Computed values

amorphous indium-zinc oxide (5:1 In:Zn), In atom (bonded to 6 O; 3.18 Å from the defect) at two interstitial H from a split H2 (charge 0; as one H on metal and a hydroxyl; the metals nearest to either H are In at 1.8 Å, Zn at 2.3 Å, In at 2.6 Å, In at 2.8 Å and In at 3.2 Å) / HSE06 on r2SCAN geometries (remark: such values missed their lab check, which had only other elements; a learned potential made the glass) / ¹¹⁵In quadrupolar coupling constant C_Q: -268 MHz
m-HfO₂(1̄11) + 10.7 HBr nm⁻² (added to the bare surface), recoil ejection of H3O from the surface, one trajectory at 0 K in a 1.31 nm² cell, H₃O (no covalent bonds to the surface, O 1.57 Å under the highest atom) recoiling as a whole along the outward normal with 6.125 eV / r2SCAN molecular dynamics / height gain of the H₃O after 50.57 fs: 3.54 Å / height gain of the H₃O after 58.52 fs: 4.01 Å / height gain of the H₃O after 68.17 fs: 4.56 Å / height gain of the H₃O after 76.78 fs: 5.02 Å
an adlayer of Me-amd on Al-terminated Ni2Al3(10-11), 1.93 nm² cell, Me-amd: N,N'-dimethylacetamidinate / r2SCAN+rVV10//rev-vdW-DF2 (remark: not checked against measurements) / average formation energy ΔE_form per adsorbed species at 3.6 adsorbates/nm², with gaseous CH₄, NH₃ and H₂ as references: 2.86 eV
gas-phase protolysis Ti(CH3)2Cp2 + HCOOH → Ti(HCOO)(CH3)2Cp + CpH / r2SCAN-D4//ωB97X-D3(BJ) (remark: the same calculation in ωB97M-V missed its lab check on transition metals' reaction enthalpies) / heat of reaction ΔH at 298 K: -11.9 kJ/mol
decomposition of Mo(CO)₆* to Mo(CO)₅* + CO* on t-MoSi₂(112) with Si termination and a precoverage of 4.8 I/nm², cell cross-section 1.65 nm^2 / harmonic transition-state theory on optB88-vdW//rev-vdW-DF2 (remark: the same calculation in rev-vdW-DF2 missed its lab check on clean surfaces' barriers; may be too fast, as any rise to the separated fragments isn't counted) / log10 k_fwd (s⁻¹) at 200 °C: -1.8 / log10 k_fwd (s⁻¹) at 300 °C: 0.6 / log10 k_fwd (s⁻¹) at 400 °C: 2.4 / base-10 logarithm of the reaction probability per incident gas molecule at 300 °C, if not blocked by the layer: -12.0
β-Si₃N₄(0001) functionalized with NH₂ at 6.0/nm² and NH at 6.0/nm², band of the Si-N stretch of NH2 bonded to Hf and Si (the lower in wavenumber of 2 such; 2 modes per cell) at the reacting site before the step N-HfCl2(NH2)* + NH3 → N-HfCl(NH2)2* + HCl (earlier: HfCl4 binds at N-H and loses Cl as HCl, then NH3 replaces the grafted group's Cl with NH2, releasing HCl), supercell cross-section 1.5 nm² / DFT-PBEsol (remark: not checked against measurements; less sure, as it couples to atoms that were held) / IR intensity per cell with the field normal to the surface: 1.3 km/mol
diamond cubic Si (space group Fd-3m), Pt on Si's site next to interstitial C, net spin 1 μB at charge +1 and 0 μB at charge 0, in a metastable form at charge +1 / HISS (remark: the same atoms are lower as another defect; the spin is unsure; such values missed their lab check) / luminescence band width at 0 K for capture of an electron by the defect with charge +1: 0.12 eV
missing Si atom near the SiO₂/4H-SiC(11̄00) interface, d = 1.0 Å into 4H-SiC (interface 1), bonds to 3 C + 1 O / TASK (remark: one site in one model; one charge is only metastable; the defect moves or rebonds away from this site; includes a wider rearrangement of the stack; its rebonding leaves an atom further out short of a bond; not converged with the cell's size; the same calculation in HSE06 missed its lab check) / ε(-1/-2) − E_VBM, 4H-SiC: 3.68 eV
amorphous In-Ga-Zn-O (In:Ga:Zn = 5:1:6), O atom (bonded to 1 In and 3 Zn; 3.70 Å from the defect) at interstitial H (charge -1; as H on metal; nearest metals Zn at 1.7 Å, Zn at 1.8 Å, Zn at 2.9 Å, Zn at 2.9 Å and In at 3.1 Å) / HSE06 on r2SCAN geometries (remark: such values missed their lab check; a learned potential made the glass; usually not the lowest form at this charge) / ¹⁷O quadrupolar coupling constant C_Q: -5.04 MHz
hydroxylated wurtzite ZnO(0001) (5.6 bridging OH/nm²), C atom (in C2H5Zn; bonded to 3 H and C) of reacted ZnEt2 (split into C2H5Zn (on O) and C2H5 (on Zn)), adsorbed at an areal density of 0.92/nm² / PBEsol ΔSCF on r2SCAN+rVV10 geometries (remark: not checked against measurements; the slab has an unscreened polarization field; other products may be lower) / C 1s core-level shift (CLS) relative to C bonded to 3 H and C in gas-phase ZnEt2: -2.23 eV
gas-phase reaction MoCl₅ + PH₃ → Mo(PH₂)Cl₄ + HCl / transition-state theory with Eckart tunneling on PW6B95-D3(BJ)//ωB97X-D3(BJ) (remark: the same calculation in ωB97M-V missed its lab check on rates) / log10 k_HPL at 100 °C (k in cm³/molecule/s): -21.6 / log10 k_HPL at 200 °C (k in cm³/molecule/s): -20.0 / log10 k_HPL at 300 °C (k in cm³/molecule/s): -18.9 / log10 k_HPL at 400 °C (k in cm³/molecule/s): -18.1
clean Pt(111), ordered monolayer of the phosphonic acid C2H7O3P (R-PO(OH)2 → RPO3H* + ½ H2, R = ethyl), 1-molecule cell, 5 molecules/nm² / r2SCAN+rVV10 on rev-vdW-DF2 geometries (remark: not checked against measurements; includes a rearrangement of the surface) / average reaction energy per adsorbate (uncoated surface and gas as reference, negative = favourable): -1.16 eV